formula, symmetry, functional, lowest optical phonon at the zone centre (negative if imaginary) [cm⁻¹]
Hf2Au3 intermetallic, P4/nmm, PET-OMat-S (machine-learned potential), 42.42
La2Cu3Al intermetallic, P63/mmc, PET-OMat-S (machine-learned potential), 35.33
Ba2PtPdGa6 intermetallic, R-3m, PBEsol, 29.67
InAl3As3Sb, Cm, PBEsol, 46.65
ordered ZnGa1.5Al1.5, Immm, PBEsol, 42.53
Sc5HfZn6 intermetallic, Cmmm, PET-OMat-S (machine-learned potential), 56.76
Sr2Au3Ag intermetallic, Cm, PBEsol, 50.78
Sr2CaAg6 intermetallic, P6/mmm, PET-OMAD-S (machine-learned potential), 45.45